Calculated properties

formula  space group  system  functional  remark  result
FrSbO3  P-1  point defect V(O)[0], 30-atom simulation cell  RS-DDH  -  calculated widest DOS gap near the Fermi level EF 3.792 eV; calculated E_LUMO − E_HOMO 3.792 eV
KAuSe  Cmcm  point defect Hg(Au), sublattice concentration 1/8  GW (G0W0 from HSE06)  doubtful  calculated widest DOS gap near the Fermi level EF 1.482 eV
KGeVCl6  P312  point defect K(i)[0], 27-atom simulation cell  vdW-DF-C09  -  calculated widest DOS gap near the Fermi level EF 1.303 eV; calculated E_LUMO − E_HOMO 0.000 eV
Ga3Al3P4As2  Pm  -  HISS  -  calculated widest DOS gap near the Fermi level EF 2.360 eV; calculated E_LUMO − E_HOMO 2.360 eV
Zr3Si3N8  R3  -  B3LYP  -  calculated widest DOS gap near the Fermi level EF 4.044 eV; calculated E_LUMO − E_HOMO 4.044 eV
Ba2Cd2Sb3  C2/m  -  HSE06 hybrid DFT  -  calculated widest DOS gap near the Fermi level EF 0.488 eV; calculated E_LUMO − E_HOMO 0.488 eV
Al2NP  Pmc21  -  DFT-LDA  -  calculated widest DOS gap near the Fermi level EF 0.503 eV; calculated E_LUMO − E_HOMO 0.503 eV
Mg3CdS2Se2  Cmm2  point defect V(Se)[0], 32-atom simulation cell  sX-LDA  -  calculated widest DOS gap near the Fermi level EF 2.227 eV; calculated E_LUMO − E_HOMO 2.227 eV
BaSr5TiO8  Immm  far pair  WC  -  calculated widest DOS gap near the Fermi level EF 2.823 eV; calculated E_LUMO − E_HOMO 2.823 eV
HfZrSSe3  P-3m1  -  HSE06+D3(BJ)  -  calculated widest DOS gap near the Fermi level EF 0.984 eV; calculated E_LUMO − E_HOMO 0.984 eV
InAl3PAs3  Pm  -  DFT-LDA  -  calculated widest DOS gap near the Fermi level EF 1.299 eV; calculated E_LUMO − E_HOMO 1.299 eV
InGaAl4As6  P3m1  point defect As(In)[0], 48-atom simulation cell  HSE06 hybrid DFT  -  calculated widest DOS gap near the Fermi level EF 0.839 eV; calculated E_LUMO − E_HOMO 0.839 eV
Sc6ReO12  R-3  point defect V(O)[0] (3-fold site), 38-atom simulation cell  rMS-RPBEl  -  calculated widest DOS gap near the Fermi level EF 2.016 eV; calculated E_LUMO − E_HOMO 0.309 eV
Ag2HgSnSTe3  Cm  -  HSE06 hybrid DFT  -  calculated widest DOS gap near the Fermi level EF 0.406 eV; calculated E_LUMO − E_HOMO 0.406 eV
BaPbHf2O6  Pmm2  N substituting for O (site 4 of 4), 4.17% N  HSEsol  -  calculated widest DOS gap near the Fermi level EF 2.353 eV; calculated E_LUMO − E_HOMO 1.629 eV; net spin magnetization integrated over the cell 1 Bohr magnetons; max. atomic spin moment ms 0.521 Bohr magnetons
PbGeTeO6  P312  -  HSE06 hybrid DFT  -  calculated widest DOS gap near the Fermi level EF 3.456 eV; calculated E_LUMO − E_HOMO 3.456 eV